Calculated properties

With HSE06 on r²SCAN geometries, we obtain for a Ga atom (neighbours O at 1.84, 1.87 and 1.98 Å; nearest metal Ga at 2.86 Å; 1.95 Å from the defect) with the most spin in its sphere at an O vacancy holding one H (charge 0; as H on metal; the missing O was bonded to 2 Ga and 1 Zn; nearest metals Ga at 1.6 Å, Ga at 2.0 Å, Zn at 2.2 Å, Ga at 3.3 Å and Ga at 3.5 Å) in amorphous Ga-Zn oxide (Ga:Zn = 1:1) (remark: a learned potential made the glass; it may ionize in a larger cell; this form is never the stable one in HSE06) a net s spin on the atom (in its PAW sphere) of 0.194 electrons, a net p spin on the atom (in its PAW sphere) of 0.120 electrons and a net d spin on the atom (in its PAW sphere) of 0.004 electrons.
With DFT-r2SCAN, we obtain for an In atom (neighbours O at 2.04, 2.17, 2.18, 2.25, 2.32 and 2.56 Å; nearest metal Zn at 3.12 Å; 5.46 Å from the defect) at an O vacancy (charge +1; the missing O was bonded to 1 Ga and 2 Zn; nearest metals Ga at 1.7 Å, Zn at 2.1 Å, Zn at 2.4 Å, Ga at 3.2 Å and Ga at 3.4 Å) in amorphous InGaZnO4 (remark: a learned potential made the glass; it may ionize in a larger cell; this form is never the stable one in HSE06) a net s spin on the atom (in its PAW sphere) of 0.003 electrons, a net p spin on the atom (in its PAW sphere) of 0.001 electrons and a net d spin on the atom (in its PAW sphere) of 0.000 electrons.